DFT results

cubic CaTiO3 (Pm-3m) (started as Cmmm) was studied in r²SCANh, where its calculated direct gap E_g,dir equals 3.654 eV. Experiment gives CaTiO3 (orthorhombic perovskite, Pnma) a smallest direct gap of 3.5 eV (Gamma-Gamma, approximate).
Within PBEsol0, diamond cubic silicon is found to have a calculated direct gap E_g,dir of 4.000 eV. As measured, it has a smallest direct gap of 3.5 eV (single crystal, approximate).
ordered Na₀.₅Li₂.₅P (#156) (+2% biaxial strain in (0001), no Poisson relaxation) was studied in GW (G0W0@PBE), where its calculated direct gap E_g,dir equals 2.528 eV.
Within HSE06@PBE, KLaSn2O6 (P4/mmm) is found to have a calculated direct gap E_g,dir of 3.283 eV.